1. CuV2F12, ultrathin sheet: DFT-HSE06 EA 6.4 eV